Simulation summary

crystal; symmetry; case; theory; remark; surface energy [J/m^2]
Mg3Y3RhPd2; P-62m, No. 189; (10-10) slab, 12.6 Å film; DFT (r2SCAN); -; 1.18
WRu3; I4/mmm, No. 139; (100) slab, 9.5 Å film; MACE-MPA-0 (machine-learned potential); -; 3.00
LaNiCu2; P-1; (001) surface, 12.0 Å film; HSE12s; doubtful: it includes the strain energy of another functional's geometry; 1.12
IrPTe; Pca21, No. 29; (010) slab, 18.2 Å film; hybrid DFT (HSE06); -; 0.91
thortveitite-type cobalt(II) pyroarsenate; -; (110) slab, 14.9 Å film; r²SCAN+rVV10; -; 0.61
CaAuAgIn; F-43m, No. 216; (110) slab, 7.3 Å film; optB88-vdW; doubtful: it includes the strain energy of another functional's geometry; 0.80
NbMoSi; P-62m, No. 189; (10-10) slab, 17.9 Å film; DFT (PBEsol); -; 2.97
LaPdBi2; P4/nmm, No. 129; (101) slab, 8.4 Å film; PET-OMat-S (machine-learned potential); -; 0.55
Sc3AuGa2; P4/mmm, No. 123; (110) slab, 4.8 Å film; DFT (PBEsol); -; 1.35
Ti2TaMo6; C2/m, No. 12; (010) slab, 6.6 Å film; PET-MAD-S 1.6 (machine-learned potential); -; 3.03
Ba2Cu2O3; C2/m; (100) surface, 12.9 Å film; MACE-MPA-0 (machine-learned potential); -; 0.54
Cr2O3; Immm; (010) surface, 7.7 Å film; TPSS; "not the ground state; doubtful: it includes the strain energy of another functional's geometry"; 1.09
RhPd5; P4/mmm, No. 123; (101) slab, 5.3 Å film; hybrid DFT (HSE06); doubtful: it includes the strain energy of another functional's geometry; 1.67
CdHg4SSe4; I-4m2, No. 119; (100) slab, 4.3 Å film; PET-OMat-S (machine-learned potential); -; 0.11
KMnSb; P4/nmm; (100) surface, 4.5 Å film; DFT (PBEsol); not the ground state; 0.42
Cd4ZnSSe4; R3m, No. 160; (11-20) slab, 4.2 Å film; DFT (r2SCAN); -; 0.31
Ta5Au; Cmmm, No. 65; (100) slab, 3.4 Å film; hybrid DFT (HSE06); doubtful: it includes the strain energy of another functional's geometry; 2.66
Cs2PdH4; P42/mnm; (100) surface, 15.3 Å film; DFT-LDA; doubtful: it includes the strain energy of another functional's geometry; 0.21
silver zinc phosphate; I-4, No. 82; (100) slab, 12.8 Å film; DFT (PBEsol); -; 0.54
PtNi3Al6; P3m1, No. 156; (11-20) slab, 6.1 Å film; DFT (r2SCAN); -; 1.77
PdTe5; P2/m, No. 10; (100) slab, 20.3 Å film; r²SCAN-L; doubtful: it includes the strain energy of another functional's geometry; 0.28
NiYb; Pnma, No. 62; (010) slab, 7.8 Å film; DFT (r2SCAN); -; 1.26
HgGeS; P3m1, No. 156; (11-20) slab, 7.1 Å film; hybrid DFT (HSE06); doubtful: it includes the strain energy of another functional's geometry; 0.18
Hf2Mo3Si4; P21/c; (010) surface, 13.4 Å film; PET-OMAD-S (machine-learned potential); -; 2.49